{"formula": "conversion of the ring species cyclo[CCCH2CH2CHCHCH2CH]* to cyclo[CCCH2CH2CCHCH2CH]* with release of H* onto Ru(0001)", "xc": "RPBE//rev-vdW-DF2", "remark": "not checked against measurements", "reaction energy at infinite separation of the adsorbed species [eV]": -0.08}
{"formula": "loss of one H atom from adsorbed CH3CH2C(O)CHCHCHCHCH to the Mo(110) surface, leaving CH3CH2C(O)CHCHCCHCH* and H*", "xc": "rev-vdW-DF2", "remark": "not checked against measurements", "reaction energy at infinite separation of the adsorbed species [eV]": -0.48}
{"formula": "glassy SiO2", "case": "reaction Si-O + CH3OH → Si-OCH3 + H-O of one molecule with one Si-O bond, averaged over 3 representative bonds", "xc": "PBE0-D3(BJ) on r2SCAN+rVV10 geometries", "remark": "the same calculation in r2SCAN+rVV10 missed its lab check on reaction energies; a learned potential made the glass", "reaction energy relative to the gas-phase molecule and the pristine glass (negative = exothermic) [eV]": 0.68}